DFT results

formula & case & method & ground-state spin multiplicity \\
\hline
gaseous ReO2Me & name: methyldioxorhenium & ωB97M-V//ωB97X-D3(BJ) & 1 \\
gaseous ZrH3⁺ & cation of: zirconium trihydride & ωB97M-V//ωB97X-D3(BJ) & 1 \\